According to r2SCAN, ZrPt$_{2}$Si$_{2}$ (Fmmm, no. 69) has a D$_{calc}$ of 11.09 g/cm³, an average distance from each atom to its closest neighbor of 2.474 Å and a mean bond length at the Pt site for 4-fold coordination of 2.432 Å.
According to r2SCAN, NbPtGe (P21/m) has a density of states N(E) averaged over approximately E$_{F}$ ± 0.4 eV of 0.472 states/eV per atom.
At the LDA level, RhTe6Cl3 (R-3c) shows a theoretical widest band gap in the vicinity of the Fermi level of 1.032 eV and a theoretical occupied-unoccupied gap of 1.032 eV.
According to rVV10, a vanadium-on-Ga substitution in GaS (R$\bar{3}$m, no. 166) (substitution level 1/14) has a net spin magnetization integrated over the cell of 2 Bohr magnetons and a largest atomic spin magnetic moment of 1.639 Bohr magnetons.
At the r2SCAN level, the (11-20) surface of Ge4C (R-3m) (5.6 Å film) shows a density of states N(E) averaged over approximately E$_{F}$ ± 0.2 eV of 0.309 states/eV per atom.
At the HSE06 level, the neutral P vacancy (VP) in SrBe$_{2}$P$_{2}$ (I4/mmm, no. 139) (25-atom simulation cell, with respect to the elemental phases) (remark: doubtful: it includes the strain energy of another functional's geometry) shows a formation energy of 3.61 eV.
At the r2SCAN level, SrZnSn$_{2}$(110) surface (P2$_{1}$/m, no. 11) (film thickness 9.8 Å) (remark: doubtful: the cells may differ in a second way, such as a distortion that only some of them made, so their differences needn't come from the stated change) shows a γ$_{surf}$ of 0.55 J/m².
According to optB86b-vdW, the neutral Pb vacancy (VPb) (site 1 of 3) in Pb$_{3}$Sn$_{3}$Se$_{2}$Te$_{4}$ (Cm, no. 8) (36-atom simulation cell, with respect to the elemental phases) (remark: doubtful: it includes the strain energy of another functional's geometry) has a formation energy of 1.42 eV.
At the HSE06 level, Au substituting for Ni (site 3 of 4) in CoPdNi (P3m1) (25% Au) shows a density of states N(E) averaged over approximately E$_{F}$ ± 0.4 eV of 0.437 states/eV per atom, a degree of spin polarisation around E$_{F}$ of -33.45 %, a net spin magnetization integrated over the cell of 11.82 Bohr magnetons and a largest atomic spin magnetic moment of 2.332 Bohr magnetons.
According to SevenNet-0+D3(BJ) (machine-learned potential), Sr8Si3GeO16 (P1) has a G$_{Hill}$ of 44.28 GPa, an isotropic Young's modulus in the Voigt–Reuss–Hill (VRH) scheme of 113.3 GPa, a frequency of the highest optical mode at Γ in the computed cell of 924.0 cm-1, an enthalpy of mixing ΔH$_{mix}$ from the P21/c end members Sr$_{2}$SiO$_{4}$ and Sr$_{2}$GeO$_{4}$ of 3.112 meV per atom, a Poisson's ratio from the Hill-averaged bulk and shear moduli of 0.280 and a longitudinal sound velocity v$_{l}$ (polycrystalline) of 5.604 km s⁻¹.
At the r2SCAN level, LaFeIrSi2 (I-4m2) shows an a-axis length of 4.099 Å and a c lattice constant of 10.14 Å.
At the HISS level, In$_{6}$GaN$_{7}$ (R$\bar{3}$, no. 148) shows a theoretical widest band gap in the vicinity of the Fermi level of 2.190 eV and a theoretical occupied-unoccupied gap of 2.190 eV.
At the PBEsol level, a Hf-on-W substitution (HfW) in alpha-WO$_{3}$ (P4/ncc, no. 130) (substitution level 1/8) (remark: doubtful: the moment doesn't fit the electron count, so bands are partly filled on this k-mesh) shows a net spin magnetization integrated over the cell of 0.664 Bohr magnetons and a largest atomic spin magnetic moment of 0.068 Bohr magnetons.
According to r²SCAN+SOC, Bi substituting for Al in Pt3Al (I4/mcm) (1 in 8) (remark: doubtful: it includes the strain energy of another functional's geometry) has a substitution energy E$_{sub}$ of 3.32 eV.
According to SOGGA, Zr$_{4}$Cu$_{4}$SiGe$_{3}$As$_{4}$ (I$\bar{4}$2m, no. 121) has an enthalpy of formation of -0.71 eV/atom.
At the r²SCAN+D3(BJ)-ATM+SOC level, the neutral Cu vacancy (VCu) (11-fold site) in Cu$_{3}$In$_{2}$ (P$\bar{3}$m1, no. 164) (supercell of 45 atoms, under copper-rich conditions) shows a formation energy of 0.34 eV.